Mn3Ni6InGa2 [P-3m1], (10-10) surface, 10.8 Å film; DFT (PBE); surface energy: 1.67 J/m²
ordered Sn0.5Ge0.5O2(010) slab [P21/c, monoclinic], 9.3 Å slab; rigid-ion Morse (force field); surface energy: 2.08 J/m²
Ta3NbSi4C8 [I-4m2, tetragonal], neutral V_Si, 32 atoms per supercell, pure elements as reference; PET-OMat-S (machine-learned potential); defect formation energy: 2.21 eV
Ga2AlBAs4 [P3m1], (11-20) surface, 5.8 Å film; DFT (PBEsol); surface energy: 0.59 J/m²
YGe3 [Cmcm], (001) surface, 9.7 Å film; DFT (r2SCAN) (remark: doubtful); density of states N(E) averaged over approximately EF ± 0.2 eV: 0.483 states/eV per atom
In3P2As [P3m1], (11-20) surface, 4.3 Å film; PET-MAD-S 1.6 (machine-learned potential); surface energy: 0.55 J/m²
ordered Ge0.5Si0.5O2(110) slab [C2221, orthorhombic], 10.1 Å slab; DFT (PBE); ionization energy: 8.36 eV
Ga3Al2P3As2 [Cm, monoclinic], Se_As (next to 3 Al and 1 Ga), site fraction 1/6; PET-MAD-S 1.6 (machine-learned potential); substitution energy: -0.37 eV
Mg2ZnO3 [P3m1, trigonal], Al_Zn (site 1 of 2), site fraction 1/6; DFT (LDA); a-axis lattice constant: 3.235 Å; cell length c: 15.22 Å; average distance from the dopant site to its 4 nearest neighbors: 1.792 Å; volume change per atom: 0.187 %
SnPb3O4 [I4mm]; HSE06@PBE; calculated band gap: 1.51 eV
alpha-Zr(10-11) slab, 9.9 Å slab; DFT (PBE); density of states N(E) averaged over approximately EF ± 0.2 eV: 1.517 states/eV per atom
BiSbTe3 [P1, triclinic], neutral V_Bi (site 1 of 3), 30 atoms per supercell, pure elements as reference; r2SCAN+D3(BJ) (remark: doubtful: it includes the strain energy of another functional's geometry); defect formation energy: 1.75 eV
Hf5ZrAlGaN2 [Cm, monoclinic]; DFT (r2SCAN) (remark: doubtful: it includes the strain energy of another functional's geometry); heat of formation: -1.14 eV per atom
stishovite (SiO2), (110)-oriented surface, 14.8 Å slab; DFT (PBEsol); E_vac − E_CBM: 4.01 eV [lab value: SiO2 (phase not stated): electron affinity 0.9 eV]
Ga2HfZrP4F2 [Imm2, orthorhombic]; DFT (PBEsol); cell volume per atom: 18.8 Å^3/atom
Li4Zn4AsP3 [P-43m, cubic]; DFT (PBE); optical anisotropy Δn (ne − no): 0.000
ordered Zr0.5Ti0.5O2(110) slab [Pmc21, orthorhombic], 3.6 Å slab; RPBE; E_vac − E_CBM: 3.58 eV
Ti2NbN3 [C2/m, monoclinic]; DFT (PBEsol) (remark: doubtful: it includes the strain energy of another functional's geometry); heat of formation: -1.74 eV per atom
ordered Ta0.25Nb0.75(110) slab [Fm-3m, cubic], 9.3 Å slab; PET-OMat-S (machine-learned potential); surface energy: 2.04 J/m²
AlN, (110) thin film, slab thickness of about 11 Å; DFT (PBE); calculated band gap: 2.68 eV
W; DFT (PBE); density of states N(E) averaged over approximately EF ± 0.2 eV: 0.447 states/eV per atom; Fermi-surface average of vF: 8.254 10⁵ m/s
Pd3Li [Pm-3m]; DFT (r2SCAN); density of states N(E) averaged over approximately EF ± 0.2 eV: 0.952 states/eV per atom; Fermi-surface average of vF: 3.219 10⁵ m/s
LaBiAl2O6 [R3, rhombohedral]; PBE+D3; average electron effective mass: 0.34 m_e
InGaSeTe [R3m, rhombohedral], Bi_Te, site fraction 1/7; r2SCAN+D3(BJ)-ATM+SOC (remark: doubtful: it includes the strain energy of another functional's geometry); substitution energy: 1.44 eV